r2SCAN+rVV10 predicts that a (10-11)-oriented CsNdTe2 surface in No. 166 (terminated by a half layer of Cs, with Te beneath) (remark: 4f levels left out) has a tensile surface stress τ averaged over in-plane directions of 0.3 N/m. r2SCAN with HSE06 band edges predicts that NaLuS2 in R-3m has a p-type pinning energy E_pin(p) − E_VBM of 0.37 eV and an n-type doping limit (E_CBM − E_F) of -0.55 eV. HSE06 predicts that a (21-30)-oriented BaPtO3 surface in No. 186 (O-terminated, with O, Ba and O beneath, from the bulk band edges) has an electron affinity (EA) of 2.14 eV. r2SCAN predicts that the (101) surface of Sr2ZrO4 in Pbam (ending in O over O and Sr) has an outward shift δz of outer O atoms with respect to mid-slab of -0.79 Å. HSE06 gives europium at the mercury position (Eu_Hg) in HgBeS2 in No. 33 an E(+/0) - E_VBM of 0.59 eV and an E_CBM - E(+/0) of 1.98 eV. r2SCAN+rVV10 with HSE06 band edges predicts that barium at the potassium position (Ba_K) in K8At5Br3 in No. 166 (Wyckoff position 6c at (0, 0, 0.26), growth conditions giving the defect its lowest formation energy) has a ΔH_f (E_F = E_VBM + E_g/2) of -1.36 eV. r2SCAN with HSE06 band edges predicts that promethium at the potassium position (Pm_K) in K4B10O15(OH)4 in No. 15 (8f position, fractional coordinates 0.22, 0.39, 0.35, synthesis conditions most favouring the defect) has a ΔH_f (E_F = E_VBM + E_g/2) of 3.75 eV. r2SCAN with HSE06 band edges gives fluorine at the oxygen position (F_O) in orthorhombic InVO4 (Wyck. 8f, x/a = 0, y/b = 0.25, z/c = 0.05) (remark: further charges may be stable) an E(+/0) - E_VBM of 3.21 eV and an E_CBM - E(+/0) of 1.50 eV. r2SCAN gives a random solid solution of (Gd0.375La0.625)2CuO4 in No. 139 a mixing energy per atom (ΔE_mix) of 7.3 meV/atom, an Ω (regular solution model) of 0.109 eV per shared site, a mass density of 7.22 g/cm3 and a relative volume deviation from Vegard's law of 0.2 %. HSE06 gives a (001)-oriented C8H7NdO9 surface in No. 2 (terminated by O (out of HO), with O, a half layer of C, H, H (out of HO) and HO beneath, from the bulk band edges) (remark: 4f levels left out) an ionization energy of 9.94 eV. r2SCAN with HSE06 band edges predicts that interstitial oxygen (O_i) in inverse spinel Mg2SnO4 in No. 74 (remark: further charges may be stable) has a zero-phonon line for electron capture in charge state +1 of 2.97 eV, a Franck–Condon relaxation energy on electron trapping by the +1 charge state of 1.15 eV, an avg. phonon energy (e⁻ capture at q = +1) of 82 meV, a classical barrier height E_b for radiationless electron capture at defect charge +1 of 0.73 eV, a peak emission energy E_em for electron capture at charge +1 (if radiative) of 1.83 eV and a full width at half maximum of the emission band at 300 K for electron capture at charge +1 of 0.75 eV. r2SCAN predicts that an electron trapped by its own lattice distortion in AgAsTeO6 in No. 163 (remark: no self-trapped carrier was found) has a polaron self-trapping energy of 0.00 eV.